DFT results

r2SCAN meta-GGA predicts that O2-lithium cobalt oxide (remark: doubtful: it includes the strain energy of another functional's geometry) has a ΔE (vs. R3̄m phase) of 20.04 meV/atom.

Tersoff (force field) predicts that wurtzite Si₀.₅Ge₀.₅ has a ΔE (vs. R3̄m phase) of 2.24 meV/atom.

MACE-MPA-0 (machine-learned potential) gives ordered Hf₀.₅Zr₀.₅O₂ [#14] a ΔE (vs. R3̄m phase) of -42.16 meV/atom.